Simulation summary

rhombohedral Cu2NaS2 (R-3m, No. 166) | r²SCAN+rVV10, for the best-conducting or the mean polarisation | Epl of the lowest plasmon mode (best-conducting or average polarization): 2.10 eV
orthorhombic I2OSr2 (Ibam, No. 72) | r²SCAN+rVV10 | enthalpy of formation: -2.4 eV per atom